First-principles data

[vdW-DF] Ta6Te3S in Amm2, -2% uniaxial strain along [010]: density of states N(E) averaged over approximately EF ± 0.2 eV = 0.584 states/eV per atom
[DFT-HSE06] CrB-type NbB, +1.6% biaxial strain parallel to (001): density of states N(E) averaged over approximately EF ± 0.2 eV = 0.214 states/eV per atom, mean carrier speed at the Fermi energy = 6.414 10⁵ m/s, strain-induced change in total energy = 10.78 meV atom⁻¹, average of the two in-plane principal stresses (tension taken as positive) = 9.201 GPa
[DFT-HSE06] W4C3 in #160: density of states N(E) averaged over approximately EF ± 0.2 eV = 0.389 states/eV per atom
[DFT-HSE06] Ti2GaGe3 in #38, (001) plane strained biaxially by +2.4%, remaining dimensions unchanged (remark: doubtful: the k-mesh, or the interpolation on it, may be too coarse): density of states N(E) averaged over approximately EF ± 0.2 eV = 0.262 states/eV per atom
[DFT-HSE06] ScRhNi2 in #123 (remark: doubtful: it relaxed to a cell whose proportions differ from the given one's by over 8%): density of states N(E) averaged over approximately EF ± 0.2 eV = 0.224 states/eV per atom, degree of spin polarisation around EF = -10.29 %, largest on-site spin moment = 0.793 Bohr magnetons
[DFT-HSE06] YZr2N3 in #139, +1% biaxial strain parallel to (001): density of states N(E) averaged over approximately EF ± 0.2 eV = 0.205 states/eV per atom, strain-induced change in total energy = 4.035 meV atom⁻¹, average of the two in-plane principal stresses (tension taken as positive) = 4.972 GPa
[HISS] HfTiSi in #129, +0.8% strain applied along the [110] axis: density of states N(E) averaged over approximately EF ± 0.2 eV = 0.553 states/eV per atom, strain-induced change in total energy = 0.383 meV atom⁻¹, σ_uniaxial (tensile > 0) = 1.061 GPa
[SOGGA] BeMn3Se4 in #160 (remark: not the ground state): density of states N(E) averaged over approximately EF ± 0.2 eV = 0.277 states/eV per atom, degree of spin polarisation around EF = -73.23 %, largest on-site spin moment = 4.349 Bohr magnetons